Compound, System, Theory, Remark, Result
polar orthorhombic (Pca21) Hf0.5Zr0.5O2 with Gd on 6.25% of the cation sites and compensating vacancies on 1.56% of the O sites, "(001) film at -1% biaxial strain, one quasi-random Hf15Zr15Gd2O63 cell, single domain, axis 1 the long one and 3 along the polarization as counted from fluorite", DFT (PBEsol), not checked against measurements, stiffness coefficient C11 390 GPa; stiffness coefficient C22 372 GPa; stiffness coefficient C33 378 GPa; stiffness coefficient C23 133 GPa; stiffness coefficient C13 128 GPa; stiffness coefficient C12 168 GPa
"FE o-phase ZrO2 (Pca2_1) containing substitutional La (12.5% of cations, filling adjacent bc cation planes in turn) and compensating O vacancies (3.12% of O sites)", "cell and ions relaxed to zero stress, Zr28La4O62 cell, single-domain state, 1 along the long axis, 3 along P measured from the fluorite phase", r2SCAN meta-GGA, not checked against measurements; a more distorted form of the stress-free polar phase is lower, stiffness coefficient C11 262 GPa; stiffness coefficient C22 316 GPa; stiffness coefficient C33 347 GPa; stiffness coefficient C23 116 GPa; stiffness coefficient C13 93 GPa; stiffness coefficient C12 106 GPa
Ca-substituted polar orthorhombic Hf0.5Zr0.5O2 with Ca on 6.25% of cation sites and 3.12% of the O sites vacant to compensate it, "single-domain (111) epitaxial film at +2% in-plane biaxial strain, single Hf15Zr15Ca2O62 SQS, 1 ∥ long axis, 3 ∥ polarization defined relative to the fluorite phase", r2SCAN meta-GGA, not checked against measurements, stiffness coefficient C11 258 GPa; stiffness coefficient C22 355 GPa; stiffness coefficient C33 363 GPa; stiffness coefficient C23 113 GPa; stiffness coefficient C13 75 GPa; stiffness coefficient C12 98 GPa
wurtzite AlN with Mg on 12.5% of the cation sites and compensating vacancies on 4.17% of the N sites, "stress-free, one quasi-random Al42Mg6N46 cell, single domain", DFT-LDA, not checked against measurements, stiffness coefficient C11 328 GPa; stiffness coefficient C12 130 GPa; stiffness coefficient C13 107 GPa; stiffness coefficient C33 286 GPa; stiffness coefficient C44 96 GPa
gallium-doped wurtzite AlN (16.7% of cation sites), "no applied stress, one SQS realization with cell contents Al40Ga8N48, uniformly poled (one domain)", DFT (PBEsol), not checked against measurements, stiffness coefficient C11 372 GPa; stiffness coefficient C12 135 GPa; stiffness coefficient C13 103 GPa; stiffness coefficient C33 365 GPa; stiffness coefficient C44 106 GPa
wurtzite-structure GaN containing 16.7 at.% calcium and 16.7 at.% titanium relative to total cations, "(0001) thin film under +2% biaxial strain, one quasirandom Ga32Ca8Ti8N48 supercell, monodomain state", DFT (PBEsol), not checked against measurements, stiffness coefficient C11 230 GPa; stiffness coefficient C12 105 GPa; stiffness coefficient C13 96 GPa; stiffness coefficient C33 199 GPa; stiffness coefficient C44 71 GPa
wurtzite-structure AlN containing 16.7 at.% magnesium and 16.7 at.% hafnium relative to total cations, "(0001) thin film under +1% biaxial strain, one quasirandom Al32Mg8Hf8N48 supercell, monodomain state", DFT-LDA, not checked against measurements, stiffness coefficient C11 298 GPa; stiffness coefficient C12 138 GPa; stiffness coefficient C13 127 GPa; stiffness coefficient C33 188 GPa; stiffness coefficient C44 103 GPa
wurtzite Ga0.75Sc0.25N with B on 12.5% of the cation sites, "stress-free, one quasi-random Ga30Sc12B6N48 cell, single domain", DFT-LDA, not checked against measurements, stiffness coefficient C11 277 GPa; stiffness coefficient C12 141 GPa; stiffness coefficient C13 125 GPa; stiffness coefficient C33 248 GPa; stiffness coefficient C44 83 GPa
w-ZnO with 8.33% Y and 4.17% compensating vacancies on the cation sublattice, "no applied stress, one SQS realization with cell contents Zn42Y4O48, uniformly poled (one domain)", HSE06 hybrid DFT, not checked against measurements, stiffness coefficient C11 173 GPa; stiffness coefficient C12 97 GPa; stiffness coefficient C13 82 GPa; stiffness coefficient C33 152 GPa; stiffness coefficient C44 38 GPa
lanthanum-doped wurtzite Ga0.75Sc0.25N (4.17% of cation sites), "no applied stress, one SQS realization with cell contents Ga34Sc12La2N48, uniformly poled (one domain)", DFT-LDA, not checked against measurements, stiffness coefficient C11 279 GPa; stiffness coefficient C12 144 GPa; stiffness coefficient C13 122 GPa; stiffness coefficient C33 247 GPa; stiffness coefficient C44 71 GPa
Er-substituted polar orthorhombic ZrO2 with Er on 18.8% of cation sites and 4.69% of the O sites vacant to compensate it, "stress-free, one Zr26Er6O61 SQS, monodomain, 1 = long axis, 3 = polarization direction with fluorite as the nonpolar reference", r2SCAN meta-GGA, not checked against measurements; the polar phase is strongly distorted; a more distorted form of the stress-free polar phase is lower, stiffness coefficient C11 299 GPa; stiffness coefficient C22 374 GPa; stiffness coefficient C33 379 GPa; stiffness coefficient C23 127 GPa; stiffness coefficient C13 96 GPa; stiffness coefficient C12 119 GPa
wurtzite-structure ZnO containing 25 at.% lithium and 25 at.% aluminum relative to total cations, "no applied stress, one SQS realization with cell contents Zn24Li12Al12O48, uniformly poled (one domain)", DFT-LDA, not checked against measurements, stiffness coefficient C11 179 GPa; stiffness coefficient C12 92 GPa; stiffness coefficient C13 85 GPa; stiffness coefficient C33 185 GPa; stiffness coefficient C44 42 GPa
boron-doped wurtzite AlN (6.25% of cation sites), "no applied stress, one SQS realization with cell contents Al45B3N48, uniformly poled (one domain)", DFT-LDA, not checked against measurements, stiffness coefficient C11 409 GPa; stiffness coefficient C12 146 GPa; stiffness coefficient C13 116 GPa; stiffness coefficient C33 384 GPa; stiffness coefficient C44 120 GPa
"cation–anion codoped Pca2₁ HfO2 (La on 3.12% of cation sites, F on 1.56% of anion sites)", "stress-free, one Hf31LaO63F SQS, monodomain, 1 = long axis, 3 = polarization direction with fluorite as the nonpolar reference", DFT (PBEsol), not checked against measurements, stiffness coefficient C11 379 GPa; stiffness coefficient C22 388 GPa; stiffness coefficient C33 375 GPa; stiffness coefficient C23 131 GPa; stiffness coefficient C13 116 GPa; stiffness coefficient C12 151 GPa
polar orthorhombic (Pca21) HfO2 with Be on 3.12% of the cation sites and compensating vacancies on 1.56% of the O sites, "(001) film at -2% biaxial strain, one quasi-random Hf31BeO63 cell, single domain, axis 1 the long one and 3 along the polarization as counted from fluorite", r2SCAN+rVV10, not checked against measurements, stiffness coefficient C11 445 GPa; stiffness coefficient C22 403 GPa; stiffness coefficient C33 414 GPa; stiffness coefficient C23 144 GPa; stiffness coefficient C13 141 GPa; stiffness coefficient C12 197 GPa
wurtzite-structure GaN containing 8.33 at.% zinc and 8.33 at.% titanium relative to total cations, "no applied stress, one SQS realization with cell contents Ga40Zn4Ti4N48, uniformly poled (one domain)", HSE06 hybrid DFT, not checked against measurements, stiffness coefficient C11 341 GPa; stiffness coefficient C12 136 GPa; stiffness coefficient C13 104 GPa; stiffness coefficient C33 354 GPa; stiffness coefficient C44 91 GPa
polar orthorhombic (Pca21) Hf0.5Zr0.5O2 with Ge on 3.12% of the cation sites, "stress-free, one Zr16Hf15GeO64 SQS, monodomain, 1 = long axis, 3 = polarization direction with fluorite as the nonpolar reference", r2SCAN+rVV10, not checked against measurements, stiffness coefficient C11 363 GPa; stiffness coefficient C22 395 GPa; stiffness coefficient C33 391 GPa; stiffness coefficient C23 131 GPa; stiffness coefficient C13 108 GPa; stiffness coefficient C12 139 GPa
scandium-doped wurtzite GaN (16.7% of cation sites), "(0001) thin film under -3% biaxial strain, one quasirandom Ga40Sc8N48 supercell, monodomain state", r2SCAN+rVV10, not checked against measurements, stiffness coefficient C11 355 GPa; stiffness coefficient C12 173 GPa; stiffness coefficient C13 129 GPa; stiffness coefficient C33 382 GPa; stiffness coefficient C44 72 GPa
polar orthorhombic (Pca21) ZrO2 with La on 3.12% of the cation sites and Nb on 3.12% of the cation sites, "stress-free, one Zr30LaNbO64 SQS, monodomain, 1 = long axis, 3 = polarization direction with fluorite as the nonpolar reference", DFT (PBEsol), not checked against measurements, stiffness coefficient C11 343 GPa; stiffness coefficient C22 367 GPa; stiffness coefficient C33 350 GPa; stiffness coefficient C23 125 GPa; stiffness coefficient C13 106 GPa; stiffness coefficient C12 138 GPa
yttrium-doped wurtzite GaN (33.3% of cation sites), "(0001) thin film under +2% biaxial strain, one quasirandom Ga32Y16N48 supercell, monodomain state", DFT (PBEsol), not checked against measurements, stiffness coefficient C11 214 GPa; stiffness coefficient C12 111 GPa; stiffness coefficient C13 104 GPa; stiffness coefficient C33 188 GPa; stiffness coefficient C44 69 GPa
polar orthorhombic (Pca21) ZrO2 with Gd on 6.25% of the cation sites and Ta on 6.25% of the cation sites, "stress-free, one Zr28Gd2Ta2O64 SQS, monodomain, 1 = long axis, 3 = polarization direction with fluorite as the nonpolar reference", r2SCAN+rVV10, not checked against measurements, stiffness coefficient C11 361 GPa; stiffness coefficient C22 380 GPa; stiffness coefficient C33 362 GPa; stiffness coefficient C23 124 GPa; stiffness coefficient C13 108 GPa; stiffness coefficient C12 142 GPa
wurtzite Al0.75Sc0.25N with P on 2.08% of the anion sites, "stress-free, one quasi-random Al36Sc12PN47 cell, single domain", DFT (PBEsol), not checked against measurements, stiffness coefficient C11 306 GPa; stiffness coefficient C12 146 GPa; stiffness coefficient C13 123 GPa; stiffness coefficient C33 226 GPa; stiffness coefficient C44 96 GPa
Sc-substituted polar orthorhombic HfO2 with Sc on 6.25% of cation sites and 1.56% of the O sites vacant to compensate it, "single-domain (111) epitaxial film at +1% in-plane biaxial strain, single Hf30Sc2O63 SQS, 1 ∥ long axis, 3 ∥ polarization defined relative to the fluorite phase", DFT-LDA, not checked against measurements, stiffness coefficient C11 390 GPa; stiffness coefficient C22 399 GPa; stiffness coefficient C33 399 GPa; stiffness coefficient C23 133 GPa; stiffness coefficient C13 121 GPa; stiffness coefficient C12 153 GPa
"Pca2_1 Hf0.5Zr0.5O2:(Al,Sc) with 6.25% Al and 6.25% Sc on the cation sublattice and 3.12% charge-compensating V_O on the O sublattice", "stress-free, one Hf14Zr14Al2Sc2O62 SQS, monodomain, 1 = long axis, 3 = polarization direction with fluorite as the nonpolar reference", DFT (PBEsol), not checked against measurements; a more distorted form of the stress-free polar phase is lower, stiffness coefficient C11 322 GPa; stiffness coefficient C22 364 GPa; stiffness coefficient C33 355 GPa; stiffness coefficient C23 120 GPa; stiffness coefficient C13 98 GPa; stiffness coefficient C12 131 GPa